| compound | theory | remark | thermochemical threshold energy at 0 K [eV] |
|---|---|---|---|
| gas-phase DI channel e⁻ + SiFCl2I → 2e⁻ + SiFCl2⁺ + I | CCSD(T)//ωB97X-D3(BJ) | not checked against measurements | 11.29 |
| gas-phase dissociative electron attachment e⁻ + WF5(NHtBu) → WF4(NHtBu) + F⁻ | PBE0-D3(BJ)//ωB97X-D3(BJ) | not checked against measurements | 1.07 |